Computed values

SiO2 on the polar faces of 4H-SiC, O vacancy (charge 0; 2.5 Å into the amorphous SiO2 from the interface at the C face (000-1) of 4H-SiC; nearest its centre are Si at 1.3 Å, Si at 1.4 Å and O at 2.3 Å) in a stack; PBEsol on HSE06 geometries (remark: atoms' shifts narrowly missed their lab check; one small model of the interface); initial-state Si 2p binding-energy shift caused by the defect (one atom 1.3 Å from the defect's centre): 0.00 eV; initial-state Si 2p binding-energy shift caused by the defect (one atom 1.4 Å from the defect's centre): 0.12 eV; initial-state O 1s binding-energy shift caused by the defect (one atom 2.3 Å from the defect's centre): 0.08 eV; initial-state O 1s binding-energy shift caused by the defect (one atom 2.4 Å from the defect's centre): 0.14 eV; initial-state O 1s binding-energy shift caused by the defect (one atom 2.6 Å from the defect's centre, the 3rd highest in value of 3 sorts there): -0.07 eV; initial-state O 1s binding-energy shift caused by the defect (one atom 2.6 Å from the defect's centre, the 2nd highest in value of 3 sorts there): 0.02 eV
Si4O5N2 on Si(001), O vacancy (charge 0; 4.7 Å into the amorphous Si4O5N2 from the interface; nearest its centre are Si at 1.4 Å, Si at 1.4 Å and O at 2.4 Å) in a stack; PBEsol on HSE06 geometries (remark: atoms' shifts narrowly missed their lab check; one small model of the interface); initial-state Si 2p binding-energy shift caused by the defect (one atom 1.4 Å from the defect's centre, the lower in value of 2 sorts there): -0.03 eV; initial-state Si 2p binding-energy shift caused by the defect (one atom 1.4 Å from the defect's centre, the higher in value of 2 sorts there): 0.05 eV; initial-state O 1s binding-energy shift caused by the defect (one atom 2.4 Å from the defect's centre): 0.08 eV; initial-state O 1s binding-energy shift caused by the defect (one atom 2.5 Å from the defect's centre): 0.09 eV; initial-state N 1s binding-energy shift caused by the defect (one atom 2.5 Å from the defect's centre): 0.19 eV; initial-state N 1s binding-energy shift caused by the defect (one atom 2.6 Å from the defect's centre): 0.08 eV
model 2 of the amorphous SiO₂/amorphous InGaZnO₄ heterostructure, O vacancy with added H and F (charge +2; 0.9 Å into the amorphous InGaZnO4 from the interface; nearest its centre are F at 1.1 Å, Si at 1.7 Å and O at 1.9 Å) in a stack; PBEsol on HSE06 geometries (remark: atoms' shifts narrowly missed their lab check; one small model of the interface); initial-state Si 2p binding-energy shift caused by the defect (one atom 3.5 Å from the defect's centre): 0.73 eV; initial-state O 1s binding-energy shift caused by the defect (one atom 3.6 Å from the defect's centre): 0.66 eV; initial-state Zn 2p binding-energy shift caused by the defect (one atom 3.8 Å from the defect's centre): 0.84 eV; initial-state Zn 2p binding-energy shift caused by the defect (one atom 4.3 Å from the defect's centre): 0.78 eV; initial-state O 1s binding-energy shift caused by the defect (one atom 4.3 Å from the defect's centre): 0.62 eV; initial-state In 3d binding-energy shift caused by the defect (one atom 4.4 Å from the defect's centre): 0.76 eV
HfO₂/SiO₂ bilayer on (001) silicon, interstitial O (charge 0; 6.5 Å into the Si from the Si/SiO2 interface at the channel's upper face; nearest its centre are O at 0.0 Å, Si at 1.6 Å and Si at 1.6 Å) in a stack; PBEsol on HSE06 geometries (remark: atoms' shifts narrowly missed their lab check; one small model of the interface); initial-state Si 2p binding-energy shift caused by the defect (mean over 4 atoms 3.9 Å from the defect's centre): 0.05 eV; initial-state Si 2p binding-energy shift caused by the defect (mean over 2 atoms 4.1 Å from the defect's centre): 0.04 eV
pseudomorphic Si0.5Ge0.5 on Si(001), Ge vacancy (charge 0; 3.5 Å into the Si0.5Ge0.5 from the interface; nearest its centre are Si at 2.0 Å, Si at 2.0 Å and Ge at 2.1 Å) in a stack; PBEsol on HSE06 geometries (remark: atoms' shifts narrowly missed their lab check; one small model of the interface); initial-state Si 2p binding-energy shift caused by the defect (one atom 2.0 Å from the defect's centre, the lower in value of 2 sorts there): 0.34 eV; initial-state Si 2p binding-energy shift caused by the defect (one atom 2.0 Å from the defect's centre, the higher in value of 2 sorts there): 0.41 eV; initial-state Ge 2p binding-energy shift caused by the defect (mean over 2 atoms 2.1 Å from the defect's centre): 0.05 eV; initial-state Si 2p binding-energy shift caused by the defect (mean over 2 atoms 3.5 Å from the defect's centre): 0.30 eV; initial-state Si 2p binding-energy shift caused by the defect (one atom 3.6 Å from the defect's centre): 0.26 eV; initial-state Ge 2p binding-energy shift caused by the defect (one atom 3.6 Å from the defect's centre): 0.09 eV
SiO₂ on Si(001), 1.5% biaxial tensile strain, Si vacancy (charge -1; spin moment 1 μB; 2.1 Å into the Si from the interface; nearest its centre are Si at 0.8 Å, Si at 2.1 Å and O at 2.2 Å) in a stack; PBEsol on HSE06 geometries (remark: atoms' shifts narrowly missed their lab check; one small model of the interface; atoms move off their sites); initial-state Si 2p binding-energy shift caused by the defect (one atom 3.4 Å from the defect's centre): -0.22 eV; initial-state Si 2p binding-energy shift caused by the defect (one atom 3.6 Å from the defect's centre): -0.33 eV; initial-state Si 2p binding-energy shift caused by the defect (mean over 2 atoms 3.7 Å from the defect's centre): -0.32 eV; initial-state Si 2p binding-energy shift caused by the defect (one atom 3.8 Å from the defect's centre, the lower in value of 2 sorts there): -0.40 eV; initial-state Si 2p binding-energy shift caused by the defect (one atom 3.8 Å from the defect's centre, the higher in value of 2 sorts there): 0.18 eV; initial-state Si 2p binding-energy shift caused by the defect (one atom 3.9 Å from the defect's centre): -0.60 eV
Hf₀.₅Zr₀.₅O₂/SiO₂ bilayer on (001) silicon, Si dangling bond (backed by two Si and one O) (charge +1; 1.0 Å into the Si from the Si/SiO2 interface at the channel's lower face; nearest its centre are Si at 0.0 Å, O at 1.6 Å and Si at 2.3 Å) in a stack; PBEsol on HSE06 geometries (remark: atoms' shifts narrowly missed their lab check; one small model of the interface); initial-state Si 2p binding-energy shift caused by the defect (one atom 0.0 Å from the defect's centre): 1.33 eV; initial-state O 1s binding-energy shift caused by the defect (one atom 1.6 Å from the defect's centre): 0.94 eV; initial-state Si 2p binding-energy shift caused by the defect (mean over 2 atoms 2.3 Å from the defect's centre): 0.62 eV; initial-state Si 2p binding-energy shift caused by the defect (one atom 3.0 Å from the defect's centre): 0.42 eV; initial-state Si 2p binding-energy shift caused by the defect (one atom 3.2 Å from the defect's centre): 0.49 eV; initial-state Si 2p binding-energy shift caused by the defect (one atom 3.4 Å from the defect's centre): 0.39 eV